compound	space group	functional	cell volume per atom [Å³ per atom]
BaNiSn3	Pmn2_1	DFT-r2SCAN	27.2